{"formula": "potassium auride oxide", "sg": "Pm-3m", "xc": "DFT (PBEsol)", "Hill shear modulus [GPa]": 12.71, "E_VRH [GPa]": 31.79, "elastic constant C11 [GPa]": 46.63, "elastic constant C12 [GPa]": 8.51, "elastic constant C44 [GPa]": 9.64}